| formula | case | method | mean transverse strain [%] |
|---|---|---|---|
| α-LiAlO2 | under uniaxial strain of +0.8% in the [1-100] direction | DFT-PBE | -0.131 |